Relaxed structures from a DFT study of a Ge dangling bond (backed by three Ge) near the interface of HfO2 on Ge(001)

They can include metastable forms and reference structures, such as a clean host or a free molecule. Learned potentials proposed many of the starting structures, and made any amorphous part.

A reaction's end (Ge88H5Hf37O86, charge +1), relaxed in r2SCAN:
216
Lattice="11.3521 0 0 0 11.3521 0 -0.0988 -0.4446 27.7928" pbc="T T T"
Ge 11.042 8.836 0.409
Ge 0.456 2.452 0.453
Ge 8.163 5.507 0.53
Ge 5.872 7.95 0.509
Ge 2.702 0.024 0.629
Ge 3.357 4.997 0.609
Ge 8.719 0.041 0.662
Ge 5.159 3.223 0.679
Ge 9.824 7.041 1.656
Ge 7.085 9.808 1.713
Ge 1.511 4.106 1.925
Ge 4.208 6.891 1.938
Ge 4.225 1.374 1.953
Ge 10.113 1.443 2.018
Ge 1.298 9.891 1.953
Ge 6.958 4.101 2.071
Ge 11.308 5.613 3.133
Ge 8.492 8.428 3.237
Ge 5.677 11.22 3.217
Ge 2.771 8.405 3.259
Ge 8.527 2.752 3.365
Ge 2.808 2.697 3.45
Ge 5.646 5.61 3.469
Ge 0.007 11.28 3.477
Ge 7.096 1.258 4.7
Ge 9.936 4.242 4.713
Ge 1.365 6.968 4.665
Ge 4.234 9.839 4.682
Ge 9.88 9.813 4.748
Ge 4.229 4.142 4.816
Ge 7.096 7.066 4.77
Ge 1.42 1.328 4.888
Ge 5.692 2.704 6.14
Ge 2.781 5.582 6.141
Ge 11.329 8.388 6.119
Ge 11.323 2.799 6.192
Ge 8.516 5.637 6.165
Ge 5.647 8.458 6.165
Ge 2.867 11.235 6.204
Ge 8.479 11.235 6.164
Ge 7.091 4.161 7.544
Ge 4.203 7.006 7.548
Ge 4.294 1.321 7.61
Ge 9.888 1.335 7.567
Ge 1.407 4.202 7.618
Ge 9.935 7.024 7.611
Ge 1.396 9.799 7.552
Ge 7.076 9.854 7.613
Ge -0.026 -0.113 8.946
Ge 5.633 5.572 8.944
Ge 5.695 -0.084 9.049
Ge 2.857 2.765 8.995
Ge 8.502 2.775 8.993
Ge -0.015 5.607 9.035
Ge 2.788 8.393 8.994
Ge 8.529 8.463 9.028
Ge 1.396 1.313 10.324
Ge 7.07 6.992 10.335
Ge 7.124 1.362 10.447
Ge 9.941 4.16 10.43
Ge 4.214 9.82 10.371
Ge 4.252 4.194 10.455
Ge 1.36 7.04 10.484
Ge 9.955 9.885 10.496
Ge 2.78 -0.099 11.737
Ge 5.654 8.4 11.74
Ge 0.016 2.677 11.798
Ge 8.503 5.631 11.771
Ge 8.601 0.031 11.912
Ge 5.692 2.754 11.861
Ge 2.739 5.567 11.862
Ge -0.002 8.474 11.992
Ge 4.151 1.324 13.141
Ge 7.067 9.909 13.09
Ge 7.274 4.08 13.223
Ge 4.205 7.001 13.183
Ge 1.322 4.111 13.276
Ge 9.887 6.98 13.331
Ge 1.461 9.971 13.373
Ge 10.074 1.372 13.459
Ge 5.862 5.653 14.334
Ge 5.508 -0.18 14.442
Ge 10.839 5.101 14.533
Ge 8.194 8.332 14.538
Ge 2.695 2.568 14.647
Ge 3.191 8.764 14.586
Ge 9.153 3.297 14.682
O 6.739 7.232 14.75
Ge 0.326 0.181 14.989
H 3.012 5.576 15.343
O 4.416 9.972 15.266
H 6.294 0.541 15.553
O 1.601 1.401 15.623
O 3.852 3.236 15.737
H -0.053 5.417 15.945
O 5.74 5.282 16.072
O 2.596 8.407 16.175
O 2.912 5.645 16.294
O 8.076 8.771 16.261
O 8.826 3.002 16.415
O 10.891 10.959 16.444
O 8.421 5.911 16.701
Hf 6.577 7.122 16.897
O -0.001 8.018 17.096
O 4.888 7.96 17.323
O 4.261 0.61 17.354
O 8.094 0.547 17.502
O 5.841 3.015 17.483
Hf 7.563 4.186 17.544
Hf 4.135 4.325 17.496
Hf 1.787 7.024 17.474
O 2.086 10.565 17.529
Hf 4.069 9.769 17.558
O 6.116 10.286 17.849
Hf 6.169 1.064 17.941
Hf 2.356 1.188 17.889
O 2.321 3.251 17.882
O 0.274 5.705 17.92
Hf 0.218 9.829 18.118
Hf 8.163 9.882 18.091
Hf 9.823 6.804 18.22
O 5.92 5.571 18.417
Hf 9.71 1.628 18.505
O 7.631 7.719 18.542
O 0.454 1.214 18.66
O 2.887 5.635 18.733
O 10.507 3.554 18.91
O 9.829 8.745 18.887
O 8.058 2.748 19.042
O 8.403 5.266 19.026
O 1.893 8.322 18.958
O 9.806 11.01 19.015
Hf 1.021 4.223 19.12
O 4.028 9.876 19.601
O 4.248 3.691 19.756
O 5.726 0.879 19.851
O 2.834 1.066 19.863
Hf 6.844 6.447 19.98
O 7.621 10.135 20.036
O 10.254 6.36 20.126
O 0.726 10.294 20.052
Hf 9.175 4.031 20.509
O 5.956 8.136 20.568
O 10.071 1.715 20.694
O 1.256 2.918 20.727
Hf 3.441 5.437 20.736
Hf 0.877 0.903 20.83
O 1.339 5.435 20.834
Hf 2.417 9.131 20.791
Hf 5.719 10.217 20.75
Hf 4.425 2.054 20.876
Hf 9.414 10.218 20.97
O 3.345 7.339 21.308
O 7.896 5.428 21.379
O 5.391 5.75 21.459
O 10.541 4.429 21.928
O 9.407 8.457 21.915
Hf 10.954 6.678 21.95
O 8.145 3.044 22.11
O 0.845 8.355 22.109
O 4.104 9.521 22.116
O 1.95 10.875 22.109
O 10.789 -0.209 22.252
O 8.264 0.064 22.252
O 5.399 0.304 22.292
O 5.38 3.104 22.429
O 3.117 4.367 22.419
Hf 5.117 7.71 22.428
O 3.219 1.744 22.472
Hf 1.074 3.963 22.502
Hf 9.559 1.709 22.742
O 6.686 9.223 22.741
Hf 6.758 4.492 22.762
O 0.313 2.053 23.15
Hf 3.61 -0.12 23.376
O 0.87 5.826 23.448
O 6.758 6.673 23.407
O 9.596 6.426 23.474
Hf 0.568 9.868 23.453
Hf 8.346 8.125 23.706
Hf 6.792 -0.204 23.826
Hf 3.879 3.177 23.915
O 4.578 7.463 24.359
O 10.281 9.06 24.432
O 2.367 9.873 24.395
O 8.894 0.822 24.531
O 9.559 3.232 24.477
O 1.859 3.676 24.526
O 7.393 4.439 24.721
O 4.923 4.718 24.661
O 4.981 10.416 24.671
O 6.479 1.659 24.754
O 3.036 1.385 24.902
O 0.112 -0.028 25.013
O 7.891 9.768 24.953
Hf 1.068 1.783 25.104
Hf 9.374 5.28 25.108
Hf 6.059 6.275 25.327
Hf 1.508 5.724 25.394
O 8.111 6.895 25.509
Hf 8.075 2.44 25.603
Hf 3.667 8.861 25.607
Hf 9.625 10.602 25.592
O 2.191 7.511 25.782
O 11.053 5.646 26.097
O -0.053 2.509 26.62
O 5.244 7.793 26.655
O 2.716 4.841 26.789
H 0.233 8.028 26.872
O 8.449 0.597 26.977
O 8.596 4.074 26.952
H 5.56 2.392 27.061
O 3.43 9.912 27.297
O 1.533 0.778 27.581
O 6.655 6.01 27.617
O 9.823 9.783 27.573

A reaction's end (Ge88H5Hf37O86, charge +1), relaxed in r2SCAN:
216
Lattice="11.3521 0 0 0 11.3521 0 -0.0988 -0.4446 27.7928" pbc="T T T"
Ge 11.044 8.824 0.413
Ge 0.413 2.452 0.457
Ge 8.168 5.503 0.53
Ge 5.873 7.945 0.509
Ge 2.688 0.038 0.603
Ge 8.719 0.026 0.647
Ge 5.148 3.228 0.689
Ge 3.353 4.998 0.652
Ge 9.813 7.043 1.656
Ge 7.075 9.81 1.708
Ge 4.205 1.377 1.947
Ge 1.482 4.107 1.925
Ge 1.289 9.906 1.943
Ge 10.089 1.43 2.025
Ge 4.206 6.902 1.95
Ge 6.947 4.11 2.071
Ge 11.286 5.619 3.132
Ge 8.477 8.43 3.235
Ge 5.658 11.224 3.207
Ge 2.758 8.42 3.254
Ge 2.78 2.695 3.447
Ge 8.508 2.756 3.362
Ge 5.636 5.614 3.477
Ge -0.009 11.278 3.479
Ge 7.068 1.269 4.692
Ge 9.911 4.252 4.708
Ge 1.338 6.984 4.653
Ge 9.857 9.818 4.748
Ge 4.213 9.852 4.679
Ge 4.202 4.15 4.81
Ge 7.077 7.077 4.772
Ge 1.392 1.334 4.889
Ge 5.663 2.712 6.138
Ge 2.746 5.596 6.126
Ge 11.304 8.397 6.119
Ge 11.292 2.811 6.185
Ge 8.491 5.646 6.164
Ge 5.62 8.47 6.158
Ge 2.839 11.245 6.202
Ge 8.45 11.247 6.154
Ge 7.059 4.175 7.54
Ge 4.158 7.027 7.531
Ge 4.258 1.335 7.608
Ge 9.85 1.354 7.556
Ge 1.375 4.216 7.605
Ge 9.904 7.035 7.609
Ge 1.364 9.816 7.553
Ge 7.041 9.875 7.602
Ge 11.289 -0.084 8.935
Ge 5.578 5.588 8.915
Ge 5.652 -0.073 9.043
Ge 2.819 2.784 8.988
Ge 8.463 2.784 8.994
Ge 11.306 5.613 9.027
Ge 2.757 8.415 8.995
Ge 8.491 8.485 9.011
Ge 1.356 1.34 10.324
Ge 6.992 7.031 10.287
Ge 7.065 1.377 10.442
Ge 4.208 4.217 10.445
Ge 9.912 4.168 10.425
Ge 4.177 9.844 10.387
Ge 1.327 7.049 10.469
Ge 9.907 9.921 10.471
Ge 2.739 -0.061 11.746
Ge 8.411 5.648 11.682
Ge -0.006 2.694 11.825
Ge 5.601 8.405 11.755
Ge 8.535 0.048 11.9
Ge 5.635 2.778 11.859
Ge 2.717 5.597 11.864
Ge -0.04 8.506 11.935
Ge 7.007 9.933 13.098
Ge 4.098 1.366 13.183
Ge 7.219 4.128 13.187
Ge 4.164 7.006 13.22
Ge 9.776 7.031 13.181
Ge 1.309 4.165 13.296
Ge 1.418 9.969 13.345
Ge 9.995 1.38 13.444
Ge 10.741 5.18 14.37
Ge 5.824 5.674 14.36
Ge 5.457 -0.158 14.468
Ge 8.146 8.345 14.528
Ge 9.09 3.339 14.644
Ge 3.166 8.79 14.577
Ge 2.562 2.546 14.708
O 6.693 7.259 14.777
Ge 0.194 0.107 14.945
O 4.366 9.998 15.287
H 6.257 0.561 15.57
O 1.386 1.387 15.563
H 11.151 5.863 15.647
O 5.776 5.235 16.079
O 2.533 8.435 16.146
O 3.466 2.808 16.178
O 8.109 8.742 16.266
O 8.751 3.052 16.367
O 3.012 5.596 16.358
O 10.826 10.798 16.395
O 8.395 5.915 16.707
H 0.337 4.768 16.935
Hf 6.527 7.117 16.922
O 0.066 7.877 17.232
O 4.841 7.97 17.322
O 4.276 0.567 17.438
Hf 1.967 6.947 17.41
O 8.114 0.551 17.477
O 5.781 3.019 17.492
Hf 7.502 4.199 17.546
O 2.066 10.687 17.457
Hf 3.956 4.349 17.57
O 0.331 5.464 17.6
Hf 3.984 9.776 17.638
Hf 2.392 1.352 17.741
O 6.135 10.274 17.872
Hf 6.18 1.082 17.96
Hf 0.302 9.783 18.071
Hf 8.165 9.903 18.056
O 2.112 3.37 18.159
Hf 9.763 6.844 18.169
O 5.909 5.591 18.446
Hf 9.724 1.595 18.498
O 7.658 7.685 18.543
O 0.466 1.169 18.616
O 2.18 8.444 18.794
O 10.464 3.524 18.915
O 2.787 5.692 18.908
O 9.816 8.742 18.884
O 8.002 2.71 19
O 9.838 10.997 19
O 8.445 5.26 19.059
Hf 0.841 4.386 19.405
O 4.082 9.961 19.666
O 2.836 1.129 19.791
O 4.252 3.715 19.828
O 5.772 0.895 19.882
O 10.69 6.302 19.872
Hf 6.858 6.426 20.002
O 7.671 10.131 20.029
O 0.744 10.196 20.012
Hf 9.082 3.881 20.51
O 5.993 8.127 20.57
Hf 0.947 0.877 20.68
O 10.022 1.713 20.66
O 1.224 2.917 20.805
Hf 3.473 5.4 20.844
Hf 2.492 9.107 20.76
Hf 5.792 10.225 20.775
Hf 4.429 2.041 20.875
Hf 9.478 10.139 20.911
O 1.394 5.481 21.086
O 3.396 7.337 21.309
O 7.913 5.363 21.389
O 5.418 5.738 21.505
O 10.563 4.416 21.767
O 9.435 8.34 21.811
Hf 10.992 6.637 21.901
O 1.998 10.851 22.036
O 0.876 8.306 22.097
O 4.15 9.508 22.129
O 10.839 -0.216 22.174
O 8.133 2.966 22.155
O 8.323 -0.026 22.278
O 5.445 0.294 22.316
O 5.38 3.096 22.448
Hf 5.16 7.714 22.443
O 3.244 1.719 22.48
O 3.093 4.335 22.526
Hf 1.054 3.923 22.619
Hf 9.589 1.62 22.723
O 6.727 9.203 22.739
Hf 6.77 4.464 22.804
O 0.287 2.04 23.262
Hf 3.638 -0.143 23.362
O 9.599 6.393 23.432
O 6.786 6.66 23.412
Hf 0.605 9.861 23.395
O 0.739 5.75 23.547
Hf 8.385 8.104 23.679
Hf 6.817 -0.222 23.852
Hf 3.903 3.139 23.958
O 10.289 9.057 24.344
O 2.395 9.84 24.348
O 4.595 7.439 24.362
O 8.969 0.814 24.545
O 9.579 3.274 24.464
O 1.871 3.639 24.619
O 4.961 4.692 24.678
O 5.008 10.397 24.674
O 6.544 1.648 24.768
O 7.42 4.456 24.755
O 3.065 1.343 24.912
O 0.163 -0.098 25.013
O 7.92 9.745 24.957
Hf 9.413 5.29 25.099
Hf 1.088 1.727 25.165
Hf 6.09 6.267 25.333
Hf 1.488 5.701 25.459
O 8.148 6.91 25.496
Hf 8.146 2.443 25.608
Hf 3.671 8.839 25.597
Hf 9.659 10.567 25.58
O 2.191 7.495 25.773
O 11.043 5.652 26.188
O 11.216 2.456 26.619
O 5.247 7.791 26.656
O 2.724 4.856 26.832
H 0.246 8.025 26.879
O 8.47 0.574 26.965
O 8.616 4.058 26.973
H 5.528 2.406 27.064
O 3.398 9.918 27.266
O 1.53 0.814 27.554
O 6.67 6.015 27.607
O 9.83 9.767 27.569

A reaction's end (Ge88H5Hf37O86, charge +1), relaxed in r2SCAN:
216
Lattice="11.3521 0 0 0 11.3521 0 -0.0988 -0.4446 27.7928" pbc="T T T"
Ge 11.078 8.813 0.425
Ge 0.403 2.472 0.455
Ge 8.178 5.514 0.52
Ge 5.881 7.956 0.49
Ge 2.7 0.055 0.592
Ge 8.752 0.006 0.662
Ge 5.14 3.239 0.668
Ge 3.326 5.008 0.662
Ge 9.837 7.039 1.665
Ge 7.086 9.81 1.709
Ge 4.221 1.385 1.945
Ge 4.219 6.91 1.941
Ge 1.314 9.916 1.946
Ge 10.104 1.432 2.037
Ge 1.481 4.105 1.956
Ge 6.955 4.109 2.049
Ge 11.306 5.63 3.159
Ge 8.494 8.433 3.234
Ge 5.679 11.235 3.211
Ge 2.782 8.43 3.254
Ge 8.519 2.765 3.357
Ge 2.795 2.689 3.455
Ge 5.654 5.617 3.46
Ge 0.015 11.283 3.483
Ge 7.089 1.28 4.702
Ge 9.92 4.253 4.717
Ge 1.372 7.002 4.673
Ge 9.877 9.825 4.748
Ge 4.235 9.859 4.683
Ge 4.224 4.157 4.803
Ge 7.095 7.075 4.765
Ge 1.413 1.331 4.899
Ge 5.682 2.726 6.144
Ge 2.79 5.607 6.136
Ge 11.327 8.417 6.13
Ge 8.482 -0.093 6.16
Ge 11.314 2.813 6.184
Ge 8.507 5.653 6.169
Ge 5.647 8.471 6.153
Ge 2.862 11.247 6.212
Ge 4.279 1.343 7.611
Ge 9.884 1.362 7.573
Ge 1.4 4.223 7.593
Ge 7.077 4.188 7.553
Ge 4.206 7.037 7.555
Ge 9.931 7.04 7.606
Ge 1.387 9.834 7.577
Ge 7.069 9.874 7.591
Ge -0.028 -0.059 8.977
Ge 5.68 -0.077 9.026
Ge 2.833 2.796 8.985
Ge 8.495 2.804 8.995
Ge -0.008 5.623 9.018
Ge 5.63 5.606 8.963
Ge 2.781 8.418 9.005
Ge 8.527 8.494 9.005
Ge 7.071 7.056 10.336
Ge 1.395 1.381 10.374
Ge 7.101 1.37 10.408
Ge 4.2 4.233 10.445
Ge 9.959 4.19 10.426
Ge 4.206 9.851 10.378
Ge 1.355 7.042 10.482
Ge 9.937 9.907 10.479
Ge 8.544 5.686 11.748
Ge 2.786 -0.058 11.756
Ge 5.643 2.768 11.78
Ge 5.613 8.409 11.756
Ge 8.565 0.046 11.876
Ge 0.001 2.754 11.881
Ge 2.717 5.603 11.914
Ge 0.008 8.5 11.957
Ge 7.211 4.125 13.066
Ge 7.01 9.96 13.055
Ge 4.147 1.395 13.155
Ge 4.192 7.008 13.239
Ge 1.472 9.947 13.339
Ge 10.038 1.332 13.434
Ge 1.327 4.213 13.443
Ge 9.876 7.115 13.371
Ge 5.872 5.652 14.305
Ge 5.492 -0.126 14.444
Ge 8.928 3.208 14.55
Ge 10.621 5.089 14.488
Ge 8.129 8.422 14.531
Ge 3.19 8.768 14.616
Ge 2.623 2.521 14.704
O 6.765 7.222 14.692
Ge 0.263 0.063 14.938
O 4.373 10.042 15.229
O 1.521 1.286 15.522
H 6.312 0.525 15.571
O 5.858 5.187 16.008
O 3.545 2.834 16.127
O 8.459 2.982 16.211
O 2.591 8.461 16.207
O 7.981 8.822 16.244
H -0.047 2.697 16.261
O 3.028 5.622 16.312
O 10.872 10.805 16.377
O 8.503 5.905 16.62
H 10.989 3.248 16.654
Hf 6.568 7.11 16.851
O 0.021 7.906 16.975
O 4.96 8.074 17.15
O 4.327 0.553 17.374
Hf 1.834 6.889 17.36
O 8.111 0.477 17.511
O 5.728 3.022 17.54
Hf 7.431 4.173 17.49
Hf 3.949 4.374 17.544
O 2.087 10.639 17.532
O 0.257 5.541 17.626
Hf 4.027 9.822 17.554
Hf 2.421 1.299 17.788
Hf 6.23 1.109 17.988
O 2.163 3.326 18.113
Hf 9.874 6.697 18.07
Hf 0.262 9.703 18.069
Hf 8.171 9.812 18.164
O 6.101 10.283 18.188
O 5.843 5.62 18.356
O 7.59 7.705 18.498
O 0.486 1.152 18.62
Hf 9.739 1.518 18.566
O 9.853 8.601 18.767
O 8.01 2.691 18.939
O 10.45 3.47 18.922
O 2.771 5.672 18.855
O 1.832 8.29 18.875
O 8.334 5.25 18.952
O 9.844 10.877 18.953
Hf 0.859 4.364 19.256
O 3.933 9.861 19.565
O 2.873 1.12 19.797
O 5.755 0.958 19.881
O 4.248 3.739 19.852
Hf 6.806 6.444 19.927
O 10.418 6.102 19.981
O 7.718 10.144 20.141
O 0.633 10.206 20.06
Hf 9.115 4.035 20.44
O 5.961 8.152 20.511
Hf 5.711 10.225 20.576
Hf 0.973 0.87 20.714
O 10.064 1.495 20.653
Hf 2.397 9.067 20.741
O 1.196 2.912 20.766
Hf 3.424 5.414 20.819
Hf 4.442 2.086 20.92
O 1.324 5.46 20.991
Hf 9.539 10.279 20.996
O 7.925 5.48 21.323
O 3.37 7.337 21.303
O 5.405 5.752 21.448
O 10.507 4.296 21.876
Hf 10.96 6.625 21.9
O 9.486 8.462 21.864
O 8.126 3.034 22.017
O 4.17 9.532 22.033
O 1.999 10.818 22.012
O 0.863 8.268 22.094
O 5.421 0.302 22.241
O 10.875 -0.204 22.33
O 8.354 0.085 22.374
Hf 5.16 7.737 22.399
O 3.198 1.738 22.465
O 5.37 3.138 22.53
O 3.076 4.379 22.518
Hf 1.036 3.914 22.577
Hf 9.6 1.739 22.746
Hf 6.818 4.501 22.729
O 6.745 9.174 22.753
Hf 3.63 -0.144 23.298
O 0.311 2.043 23.271
O 9.561 6.407 23.402
O 6.755 6.658 23.379
Hf 0.611 9.809 23.426
O 0.735 5.759 23.5
Hf 8.379 8.142 23.673
Hf 6.769 -0.263 23.773
Hf 3.849 3.197 23.987
O 4.581 7.455 24.323
O 2.442 9.8 24.284
O 9.52 3.351 24.403
O 10.327 9.014 24.412
O 9.33 0.918 24.634
O 1.837 3.659 24.618
O 4.99 10.407 24.634
O 7.343 4.521 24.699
O 6.758 1.565 24.75
O 3.062 1.367 24.898
O 4.809 4.698 24.888
O 7.982 9.841 24.915
O 0.308 -0.185 25.091
Hf 9.343 5.333 25.081
Hf 1.083 1.705 25.159
Hf 6.048 6.261 25.294
Hf 1.449 5.706 25.43
O 8.111 6.961 25.479
Hf 3.664 8.835 25.573
Hf 9.74 10.566 25.592
Hf 8.282 2.369 25.657
O 2.184 7.494 25.754
O 10.995 5.691 26.136
O 11.16 2.422 26.615
O 5.241 7.797 26.645
O 8.609 4.09 26.942
O 2.554 4.862 26.906
H 0.291 8.011 26.898
O 8.514 0.562 26.989
H 5.524 2.396 27.053
O 3.383 9.944 27.235
O 1.555 0.865 27.581
O 6.689 6.037 27.618
O 9.864 9.753 27.596

A reaction's end (Ge88H5Hf37O86, charge +1), relaxed in r2SCAN:
216
Lattice="11.3521 0 0 0 11.3521 0 -0.0988 -0.4446 27.7928" pbc="T T T"
Ge 11.065 8.843 0.402
Ge 0.407 2.488 0.473
Ge 8.185 5.535 0.519
Ge 5.883 7.967 0.494
Ge 8.734 0.035 0.649
Ge 2.706 0.071 0.588
Ge 5.151 3.25 0.667
Ge 3.348 5.024 0.675
Ge 9.842 7.058 1.651
Ge 7.088 9.821 1.704
Ge 4.229 1.395 1.939
Ge 1.311 9.926 1.928
Ge 10.104 1.435 2.032
Ge 1.495 4.116 1.952
Ge 6.965 4.121 2.044
Ge 4.233 6.919 1.954
Ge 11.306 5.634 3.141
Ge 2.779 8.438 3.244
Ge 8.498 8.44 3.226
Ge 5.679 11.236 3.202
Ge 8.522 2.77 3.35
Ge 2.803 2.695 3.451
Ge 5.665 5.619 3.466
Ge 0.016 11.283 3.475
Ge 7.095 1.277 4.685
Ge 9.931 4.253 4.704
Ge 1.37 6.995 4.652
Ge 9.883 9.822 4.741
Ge 4.238 9.857 4.673
Ge 4.232 4.153 4.801
Ge 7.107 7.076 4.762
Ge 1.418 1.331 4.888
Ge 8.482 -0.098 6.146
Ge 5.69 2.712 6.131
Ge 2.786 5.601 6.121
Ge 11.328 8.397 6.113
Ge 5.649 8.466 6.145
Ge 11.318 2.808 6.176
Ge 8.517 5.645 6.16
Ge 2.865 11.24 6.199
Ge 7.09 4.17 7.534
Ge 4.204 7.021 7.536
Ge 1.394 9.805 7.547
Ge 4.288 1.327 7.597
Ge 9.887 1.348 7.559
Ge 1.408 4.212 7.586
Ge 9.936 7.029 7.603
Ge 7.076 9.867 7.58
Ge -0.029 -0.106 8.937
Ge 5.63 5.581 8.927
Ge 5.687 -0.091 9.02
Ge 2.845 2.774 8.97
Ge 8.5 2.787 8.986
Ge -0.004 5.608 9.013
Ge 2.787 8.403 8.988
Ge 8.519 8.477 8.997
Ge 1.399 1.319 10.313
Ge 7.056 7.02 10.307
Ge 7.105 1.356 10.407
Ge 4.234 4.202 10.426
Ge 9.958 4.171 10.415
Ge 4.217 9.827 10.368
Ge 1.364 7.032 10.467
Ge 9.942 9.883 10.469
Ge 2.797 -0.077 11.733
Ge 8.52 5.681 11.715
Ge 5.612 8.37 11.748
Ge 0.019 2.67 11.796
Ge 5.665 2.747 11.809
Ge 8.566 0.023 11.869
Ge 2.751 5.575 11.86
Ge 0.002 8.475 11.951
Ge 7.017 9.917 13.048
Ge 7.266 4.101 13.083
Ge 4.151 1.354 13.172
Ge 4.185 6.973 13.245
Ge 1.349 4.114 13.267
Ge 9.889 7.011 13.317
Ge 1.475 9.942 13.316
Ge 10.036 1.337 13.408
Ge 5.891 5.623 14.3
Ge 5.479 -0.198 14.451
Ge 10.847 5.074 14.478
Ge 8.169 8.395 14.522
Ge 9.086 3.294 14.552
Ge 3.156 8.738 14.616
Ge 2.618 2.533 14.685
O 6.806 7.175 14.741
Ge 0.258 0.083 14.894
O 4.378 9.963 15.259
O 1.462 1.347 15.528
H 6.303 0.464 15.575
H 8.837 5.938 15.738
H 11.251 5.357 15.919
O 5.88 5.187 16.025
O 3.513 2.843 16.139
O 8.58 3.095 16.244
O 2.506 8.458 16.199
O 7.976 8.81 16.244
O 10.872 10.778 16.315
O 2.992 5.638 16.375
O 8.546 5.958 16.656
Hf 6.476 7.138 16.874
O -0.051 7.943 17.126
O 4.848 8.01 17.22
O 4.262 0.5 17.327
Hf 1.831 6.911 17.447
O 8.055 0.522 17.516
Hf 7.405 4.098 17.538
O 2.034 10.661 17.525
O 5.717 2.985 17.555
Hf 3.935 4.388 17.573
Hf 3.93 9.781 17.598
Hf 2.386 1.325 17.72
Hf 6.138 1.028 17.942
O 0.252 5.678 17.961
Hf 0.237 9.76 18.05
O 2.16 3.342 18.115
Hf 8.139 9.829 18.136
O 6.09 10.239 18.112
Hf 9.872 6.787 18.333
O 5.824 5.607 18.36
O 7.596 7.7 18.483
O 0.471 1.2 18.575
Hf 9.723 1.548 18.56
O 9.857 10.882 18.793
O 8.32 5.294 18.915
O 2.791 5.683 18.908
O 1.967 8.379 18.862
O 8.014 2.744 19
O 10.444 3.48 18.967
O 9.851 8.636 19.056
Hf 0.881 4.281 19.318
O 3.974 9.926 19.609
O 2.863 1.129 19.748
O 5.737 0.933 19.851
O 4.223 3.753 19.869
Hf 6.764 6.444 19.936
O 0.597 10.223 20.063
O 7.74 10.186 20.104
O 10.237 6.098 20.228
Hf 9.066 4.059 20.471
O 5.953 8.158 20.502
O 10.062 1.356 20.598
Hf 5.758 10.24 20.64
Hf 0.993 0.856 20.693
O 1.244 2.877 20.828
Hf 2.439 9.111 20.773
Hf 4.425 2.074 20.896
Hf 3.397 5.427 20.867
Hf 9.599 10.31 20.92
O 1.245 5.451 21.03
O 7.838 5.452 21.323
O 3.346 7.358 21.334
O 5.365 5.778 21.468
O 10.453 3.919 21.913
O 9.532 8.537 21.92
O 8.061 3.022 22.034
Hf 11.001 6.743 21.99
O 2.024 10.848 22.003
O 0.903 8.329 22.139
O 4.173 9.543 22.063
O 5.434 0.329 22.233
O 10.894 -0.166 22.338
O 8.362 0.113 22.331
Hf 5.162 7.754 22.416
O 3.214 1.751 22.471
O 5.34 3.148 22.488
Hf 1.012 3.878 22.638
O 3.039 4.393 22.55
Hf 9.649 1.81 22.727
O 6.743 9.222 22.696
Hf 6.775 4.49 22.765
Hf 3.657 -0.116 23.325
O 0.347 2.025 23.373
O 9.543 6.419 23.379
O 6.772 6.694 23.378
O 0.658 5.719 23.535
Hf 0.601 9.882 23.466
Hf 6.835 -0.18 23.742
Hf 8.377 8.183 23.653
Hf 3.866 3.2 23.982
O 4.599 7.478 24.33
O 2.438 9.88 24.319
O 9.547 3.379 24.424
O 10.333 9.048 24.438
O 9.226 0.945 24.587
O 5.019 10.421 24.622
O 6.685 1.639 24.728
O 1.865 3.674 24.666
O 7.382 4.527 24.72
O 4.885 4.722 24.786
O 3.114 1.388 24.917
O 7.962 9.856 24.891
O 0.268 -0.137 25.128
Hf 9.375 5.36 25.089
Hf 1.133 1.717 25.239
Hf 6.081 6.297 25.303
Hf 1.465 5.726 25.458
O 8.129 6.982 25.474
Hf 8.232 2.437 25.624
Hf 3.687 8.874 25.566
Hf 9.702 10.618 25.588
O 2.19 7.525 25.694
O 11.012 5.725 26.171
O 11.18 2.47 26.637
O 5.24 7.813 26.647
O 8.625 4.116 26.942
O 2.619 4.936 26.907
H 0.271 8.054 26.869
O 8.489 0.594 26.972
H 5.525 2.419 27.044
O 3.394 9.956 27.236
O 1.571 0.893 27.564
O 6.691 6.052 27.605
O 9.842 9.782 27.579
